Computed values

Compound, Case, Functional, Remark, "Trap energy E_T − E_V for the 0/-1 transition, referenced to the Si valence band [eV]"
interstitial hydrogen close to the interface of SiO2 with the (001) face of silicon (model 3), "5.6 Å into the amorphous SiO2 from interface 1, bonded to 1 O at charge +1, bonded to 1 Si at charge -1", HISS, one site in one model; a metastable level in HSE06; a lower state of another sort isn't counted; its depth differs with its charge; the same calculation in HSE06 missed its lab check, 0.71